Calculated properties

H-decorated O vacancy near the interface of amorphous Al2O3 on amorphous In3GaZn2O8, 2.6 Å into the amorphous In3GaZn2O8 from interface 1 by DFT-r2SCAN (remark: one site in one model; shallow levels aren't counted; the passivant doesn't stay bonded at the defect; includes a wider rearrangement of the stack; its depth differs with its charge) => stable charge across the gap of amorphous In3GaZn2O8 3 e